Simulation summary

Within r²SCAN+rVV10, the band of the Si-O stretch of OH bonded to Si (mixed with the motion of the slab's own bonds; the higher in wavenumber of 2 such; 4 modes per cell) at the reacting site before the step O-H* + O-MoOCl3* → (O)2MoOCl2* + HCl (earlier: MoOCl4 binds at O-H and loses Cl as HCl) on a-SiO2 with 4.1 surface OH sites per nm² (simulation cell of 1.5 nm²) (remark: such values missed their lab check in r2SCAN+rVV10; one small patch, and a learned potential made the glass) is found to have an ω_harm (lowest mode of the band) of 990 cm⁻¹ and a harmonic wave number of the uppermost mode in the band of 1046 cm⁻¹.
a vacuum-separated Hf0.5Zr0.5O2 (001) slab containing 6 cation layers and constructed from the monoclinic structure (space group P21/c) (Hf–Zr plane-alternated film, 2×1 periodicity, bare, 2 Nd_Hf and 1 V_O per cell of area 53 Å², dopants in the surface cation layer on the lower-vacuum-level side of the undoped film) was studied in PBEsol on r²SCAN+rVV10 geometries (remark: not checked against measurements; includes a lasting rearrangement of the host), where its solution energy of neodymium for host + hexagonal Nd2O3 → Nd-doped host + monoclinic HfO2 equals -0.535 eV per Nd and its doping-induced shift in the vacuum-level offset (high-E_vac side minus low-E_vac side, as assigned before doping) equals 1.38 eV.
Within rev-vdW-DF2, adsorbed SiH2I2 on the Si-terminated tetragonal-phase WSi2(112) slab with a preadsorbed CH3 coverage of 4.8 nm⁻² (A = 1.24 nm²) (remark: this method missed its lab check on clean surfaces) is found to have a surface binding energy of the adsorbate, Eb (negative if bound) of -0.33 eV and a ΔΔE_ads vs. clean surface (positive = weaker binding) of 0.30 eV.
Cu_Si at the CSL interface between B20-type CoSi(001) and WC-type TaN(0001) with Ta termination of the TaN (substituting for Si 1.5 Å from the interface plane, one solute atom per 1.54 nm², matched at 8:21 surface cells, rotated by 0°, TaN strained by -0.5% and -1.5%) was studied in DFT-r2SCAN (remark: not checked against measurements; an idealized interface, with no sites tried inside the TaN; r2SCAN probably overstates its magnetism; the host has moments that may be an artifact; the interface was relaxed in a higher electronic state), where its energy of the segregated solute minus that of the solute on a substitutional site in bulk CoSi equals -0.48 eV.
Within RPBE, Mn substituting for Ni at the Σ7 (321)[-111] symmetric tilt grain boundary in CsCl-type NiAl (solute concentration at the boundary of 1 atom/0.92 nm²) (remark: not checked against measurements) is found to have an impurity segregation energy at the most favourable site with respect to a substitutional lattice site in bulk NiAl (negative = exothermic) of -0.35 eV.
Arsenic incorporated on the nitrogen sublattice paired with lithium incorporated on the gallium sublattice in wurtzite gallium nitride (lowest-energy structure taken separately for each charge) was studied in DFT-HSE06 (remark: not checked against measurements), where its formation energy change ΔE_form at the VBM for defect charge -1 and a -1.5% hydrostatic change in cell volume equals 257 meV, its formation energy change ΔE_form at the VBM for defect charge -1 and a +1.5% hydrostatic change in cell volume equals -260 meV, its change in defect formation energy at -2% biaxial strain in the (001) plane for charge state -1, with the Fermi level at the VBM equals 654 meV, its change in defect formation energy at +2% biaxial strain in the (001) plane for charge state -1, with the Fermi level at the VBM equals -836 meV, its E_form(ε = -1%) − E_form(ε = 0), uniaxial σ ∥ [100], q = -1, EF = EV, lowest-energy orientation equals 75 meV and its E_form(ε = +1%) − E_form(ε = 0), uniaxial σ ∥ [100], q = -1, EF = EV, lowest-energy orientation equals -155 meV.
An O atom (in C5HF6O2; bonded to C, and to 3 Ta of the surface; one of 2 alike) of reacted hexafluoroacetylacetone (enol) (split into C5HF6O2 (on Ta) and H (on Ta)) on bare θ-TaN(0001), ending in Ta (surface concentration Γ = 1.12 nm⁻²) was studied in RPBE ΔSCF on r²SCAN+rVV10 geometries (remark: its lab check passed, but had no case like this; the surface is metastable, as it has a lower form; other products may be lower), where its O 1s BE (vs. EF, one-point calibration to experiment) equals 532.57 eV.
the reaction Ru(cymene)(tmm)* → Ru(CH2C(CH)CH2)(cymene)* + H* on Ru(0001) precovered with 7.5 CO per nm² (1.59 nm² cell, cymene: p-cymene, tmm: trimethylenemethane) was studied in rev-vdW-DF2 (remark: this method missed its lab check on clean surfaces' barriers; a lower path may have been missed; any barrier to entering the layer is left out), where its transition-state energy relative to the gas-phase reactant equals -1.51 eV.
Within DFT-HSE06, N on O's site near the interface of amorphous SiO2 on amorphous InGaZnO4 (1.3 Å into the amorphous InGaZnO4 from interface 1, at a site bonded to 1 Ga + 2 In) (remark: one site in one model; this method missed its lab check) is found to have an isotropic N-14 hyperfine coupling constant of the atom with the largest spin density, charge state +3 of 31.5 MHz.
Within ωB97M-V/SMD//B3LYP-D4 with no outer waters, the aqueous [TeO2F3(OH)]²⁻/[TeOF3(OH)]²⁻ couple (2 H⁺ and 2 e⁻ consumed, H2O released) (remark: this method missed its lab check; the method's mean absolute error on like measurements is 0.49 V) is found to have a standard reduction potential vs. SHE of 1.03 V.
Within HSEsol, fluorine incorporated on the oxygen sublattice paired with yttrium incorporated on the zirconium sublattice in zircon-type ZrSiO4 (lowest-energy structure taken separately for each charge) (remark: one charge would lose its carrier to a band; not checked against measurements) is found to have an E(+1/0) - E_VBM of -0.02 eV, a ∂(ε(+1/0) − E_VBM)/∂P of -6 meV/GPa and a linear pressure coefficient of E_CBM − ε(+1/0) of 31 meV/GPa.
an antiparallel bilayer of H-WTe2 on SnS2 in AbC BaB stacking (stacking notation starts at the bottom, capitals mark anions, common in-plane lattice imposed on the layers) was studied in r²SCAN+rVV10 (remark: not checked against measurements; rough, as the gap is nearly or fully closed), where its E_VBM(K) − E_vac (top side) equals -4.942 eV, its layer 1 contribution to the VBM (layers counted from the bottom) equals 0.00 %, its layer 2 contribution to the VBM (layers counted from the bottom) equals 100 %, its EC(M) − E_vac,top equals -4.930 eV, its fraction of the CBM probability density in layer 1 from the bottom equals 98 % and its fraction of the CBM probability density in layer 2 from the bottom equals 2 %.
Within rev-vdW-DF2, HCHO adsorbed on Rh(111) precovered with 1.3 hfac per nm² (1.57 nm² cell, hfac: hexafluoroacetylacetonate) is found to have a total net Bader charge summed over the adsorbate atoms of -0.37 e, a ΔWF on adsorption of -0.10 eV and a highest harmonic vibrational frequency of the adsorbate of 2995 cm⁻¹.
An O atom (bonded to 2 Ga; 3.95 Å from the defect) at interstitial H (charge -1; as a hydroxyl; nearest metals Ga at 2.4 Å, Ga at 2.5 Å, Ga at 2.5 Å, Ga at 2.7 Å and Ga at 2.8 Å) in amorphous indium-gallium oxide (1:5 In:Ga) was studied in DFT-r2SCAN (remark: not checked against measurements; a learned potential made the glass; metals trap two of the electrons, and in HSE06 such forms are almost never as stable as charge +1; without the cell's charged background, about 0.2 eV higher per unit of positive charge; with the core hole its sign may differ), where its initial-state contribution to the O 1s binding energy shift from the average over O atoms in the defect-free film equals -0.69 eV and its O 1s binding energy shift without final-state effects, relative to the same atom in the absence of the defect equals 0.11 eV.
Within TASK on r²SCAN geometries, a 3C-SiC crystal (F-43m) with 3.0×10²¹ selenium atoms per cubic centimeter incorporated on 6.25% of its carbon sites (non-SOC calculation, ordered array of neutral impurities, host at its undoped r2SCAN lattice constants) (remark: not checked against measurements) is found to have an EF relative to the CB edge (undoped host, rigid bands, equal number of added electrons) of 1.512 eV and a density of states at the Fermi energy for a rigid-band model of the pristine host with equal electron density of 7.5e+21 per eV per cm³.
Within binary-encounter-Bethe (BEB) theory on G0W0 levels//ωB97X-D3(BJ), gaseous ZrCl4(NMe3) (name: tetrachloro(trimethylamine)zirconium) (remark: not checked against measurements) is found to have a total electron impact ionisation cross-section at 100 eV of 28.1 Å², a total electron impact ionisation cross-section at 200 eV of 21.9 Å², a total electron impact ionisation cross-section at 500 eV of 12.7 Å² and a total electron impact ionisation cross-section at 1000 eV of 7.63 Å².
Within rev-vdW-DF2, the band of the antisymmetric Hf-Cl stretch of Cl bonded to Hf (one mode per cell) at the reacting site after the step O-H* + O-HfCl3* → (O)2HfCl2* + HCl (earlier: HfCl4 binds at O-H and loses Cl as HCl) on 2×1-reconstructed (100) face of silicon with each row consisting of identically oriented OH–Si–Si–H dimers (simulation cell of 1.2 nm²) (remark: the product may have lower forms) is found to have a mean bond length ⟨r⟩ of the stretching bonds of 2.340 Å.
A vacancy of O in rutile TiO2 (P42/mnm) (charge 0, spin 1, about C1 symmetry, nucleus: O with 3 Ti at 1.88 to 1.98 Å, 8.35 Å from the atom with the most spin) was studied in DFT-HSE06, where its ¹⁷O HFC principal value Aii (lowest in magnitude) equals 0.13 MHz, its ¹⁷O HFC principal value Aii (second largest in magnitude) equals 4.49 MHz, its largest-magnitude principal value of the ¹⁷O hyperfine tensor equals 5.59 MHz and its core contribution to the ¹⁷O Fermi contact term equals -0.64 MHz.
Within DFT-HSE06, nitrogen incorporated on the oxygen sublattice paired with nitrogen incorporated on the oxygen sublattice in hexagonal lanthanum oxide (P-3m1) (charge -1, spin 1/2, on the O site with 6 La at a mean 2.73 Å and the O site with 4 La at a mean 2.39 Å, about Cs symmetry, nucleus: La with 6 O at 2.37 to 2.76 Å and 1 N at 2.75 Å, 2.75 Å from the atom with the most spin) (remark: this charge is never the stable one) is found to have a Voronoi spin population of the atom of -0.003 electrons and a d-orbital spin population in the atom's PAW sphere of -0.002 electrons.
Within PBEsol ΔSCF on r²SCAN+rVV10 geometries, an F atom (in HF, which has no bond to the surface; bonded to H; accepting an H bond from O, donating an H bond to O) of reacted atomic F (turned into HF (with H from the slab, with no bond to the surface)) on hydroxylated α-Al2O3(0001) surface with 15.3 bridging OH groups per nm² (surface concentration Γ = 0.73 nm⁻²) (remark: its lab check passed, but had no case like this; other products may be lower) is found to have a F 1s core-level binding energy (CLBE, from the surface's pre-adsorption vacuum level, aligned to one measured peak) of 689.35 eV.
Within HSE06 on r²SCAN+rVV10 geometries, polar o-Hf0.5Zr0.5O2 co-doped with cation-site Y (3.12%) and anion-site H (1.56%) (all stresses relaxed to zero, one SQS model Zr16Hf15YO63H, homogeneous (not domain-wall) switching with polar and spacer layers swapped) (remark: another path to the same state is lower) is found to have a calculated bandgap energy (at the transition state) of 6.03 eV.
The reaction B2H6 → H* + B2H5* (dissociative adsorption) on clean TiN(100) (surface supercell of 1.16 nm²) was studied in RPBE//r²SCAN+rVV10 (remark: r2SCAN+rVV10 missed its lab check on barriers; a lower path may exist), where its activation energy from the adsorbed state equals 1.60 eV, its transition state energy with respect to the isolated reactants equals 1.81 eV, its reverse barrier equals 0.43 eV and its overall barrier height, largest energy difference between any state and a later, higher one equals 1.81 eV.
Within HSE06 on r²SCAN geometries, an O atom (bonded to 2 Ga and 2 Zn; 3.10 Å from the defect) at interstitial H (charge -1; as H on metal; nearest metals Zn at 1.6 Å, Zn at 2.0 Å, Zn at 2.4 Å, Ga at 2.5 Å and Ga at 2.9 Å) in amorphous gallium-zinc oxide (1:2 Ga:Zn) (remark: such values missed their lab check; a learned potential made the glass; usually not the lowest form at this charge; includes a lasting rearrangement of the glass) is found to have a ¹⁷O quadrupole coupling constant (C_Q) of -3.21 MHz.
Within r²SCAN+rVV10, the reaction H2O(g) → OH* + H* (dissociative adsorption) at the two atoms of one dimer (bare Ge and bare Ge) on otherwise Cl-terminated Ge(001)-(2×1) (surface supercell of 2.56 nm²) is found to have a transition-state interatomic distance of the O–Ge bond made in the reaction of 1.91 Å, a transition-state interatomic distance of the H–Ge bond made in the reaction of 1.76 Å, a TS bond length of the O–H bond that is cleaved of 1.40 Å and a lower bound on the imaginary vibrational wavenumber of the transition state of 1247 cm⁻¹.
The reaction Nb-O + H2S → Nb-SH + H-O of one molecule with one Nb-O bond in amorphous Nb2O5 (at one 3.39 Å bond picked for a low transition state, with the attacked Nb bonded to 5 O, and the leaving O to 2 Nb at angles of 113° and 134° to the bond, at the transition state) was studied in r²SCAN+rVV10 (remark: a learned potential made the glass; other bonds change too; the attacked bond doesn't fully break; a higher saddle may lie on the way), where its leaving-group distance d(Nb–O_lg) at the attacked Nb equals 3.48 Å, its separation between the Nb under attack and the incoming molecule's S equals 2.79 Å, its S–H distance (S from the molecule, H the transferred atom) equals 1.46 Å and its separation between the departing oxygen and the hydrogen being transferred equals 1.38 Å.
the breaking of the Ti-O bond in a cluster model of TiO2, TiF3-OTi(OH)3, on reaction with HF2⁻ in the aqueous phase (microsolvated by 3 extra waters, 1 mol/L etchant, metal binds the entering ligand first) was studied in PBE0-D3(BJ)/SMD//B3LYP-D4 (remark: this method missed its lab check; includes the metal's uptake of water; the metal may hold too few waters; forms with a further bridge, which can be much lower, were left out), where its free energy of the pre-reaction complex with respect to the isolated reactants at 25 °C equals -35.0 kJ mol⁻¹, its Gibbs free energy ΔG at 25 °C of the second transition state, in which the Ti–F bond forms and hydrogen is transferred, referenced to infinitely separated reactants equals -18.8 kJ mol⁻¹ and its Gibbs free energy change at 25 °C from the separated reactants to the second intermediate, with the bond intact and a new non-water ligand on the metal center equals -72.5 kJ mol⁻¹.
Within DD-PBE0 on HSE06 geometries, Ge on Al's site next to a vacancy of N in wurtzite AlN (P63mc) (charge +1, spin 1/2, about Cs symmetry, nucleus: N with 3 Al at 1.90 to 1.92 Å and 1 Ge at 1.93 Å, 1.93 Å from the atom with the most spin, mean of 2 alike) is found to have a ¹⁴N Fermi contact hyperfine constant of 14.4 MHz, a dipolar hyperfine coupling T of ¹⁴N (A∥ = A_iso + 2T) of 2.57 MHz, a ¹⁴N nuclear quadrupole coupling constant of 1.79 MHz and a Voronoi spin population of the atom of 0.049 electrons.
Si• with Ge, O and Si back bonds near the interface of HfO2/SiO2 on Si0.5Ge0.5(001) coherently strained to Si (0.4 Å into the Si0.5Ge0.5 from interface 4, the lower (001) face of Si0.5Ge0.5 against SiO2, total charge 0, reaction: Si• + H2O → Si-OH + H) was studied in HISS (remark: one path at one site in one model; the molecule starts bonded to another atom; the released atom ends up bonded, not free; not checked against measurements), where its energy barrier from the initial state to the transition state equals 1.60 eV and its ΔE_rxn equals -0.19 eV.
An O atom (bonded to 4 In; 2.66 Å from the defect) (the lower in coupling of 2 such) at an O vacancy with one H 3.1 Å away (charge -1; as H on metal; the missing O was bonded to 4 In; the metals nearest to the vacant site are In at 1.7 Å, In at 1.9 Å, In at 2.2 Å, In at 3.1 Å and In at 3.7 Å) in a-InGaZnO (In:Ga:Zn = 10:1:1) was studied in HSE06 on r²SCAN geometries (remark: such values missed their lab check; a learned potential made the glass; it may ionize in a larger cell; metals trap two of the electrons, and in HSE06 such forms are almost never as stable as charge +1; the sign means little, as η is near 1), where its ¹⁷O quadrupole coupling constant (C_Q) equals -1.94 MHz.
a 6-atom Pd cluster on bare RuAl(110) (lowest form found, unreacted with the surface) was studied in r²SCAN+rVV10 (remark: this method missed its lab check; the program warned about an electronic state; the slab's magnetism may be an artefact; this method wrongly makes the bulk metal magnetic), where its formation energy per metal atom (reference: bulk metal) equals -0.03 eV.
Within LAK on r²SCAN geometries, an O atom (bonded to 2 In and 1 Ga; 3.16 Å from the defect) at an O vacancy with one H 4.4 Å away (charge +1; as H on metal; the missing O was bonded to 1 In and 2 Ga; the metals nearest to the vacant site are Ga at 2.1 Å, Ga at 2.5 Å, In at 2.7 Å, In at 3.1 Å and Ga at 3.2 Å) in amorphous indium-gallium oxide (2:1 In:Ga) (remark: such values missed their lab check; a learned potential made the glass) is found to have a ¹⁷O quadrupole coupling constant (C_Q) of 4.53 MHz.
Within r²SCAN with half a core hole, an O atom (neighbours In at 2.06 Å (which has 5 O), In at 2.09 Å (5 O), In at 2.13 Å (6 O)) in amorphous InGaZnO4 of low density (4.75 g/cm³) (defect-free, quenched sample 3, rearranged to a lower form, 1 eV broadening, energy scale calibrated to ZnO's measured peak) (remark: such values missed their lab check; a learned potential made the glass) is found to have an E_onset (O K-edge, σ = 0.25 Mb) of 530.97 eV, an O K-edge absorption centroid position in the 528–548 eV window of 538.47 eV, an O K-edge XANES peak energy (peak 1 of 2) of 533.5 eV and an O K-edge XAS peak position (peak 2 of 2) of 539.7 eV.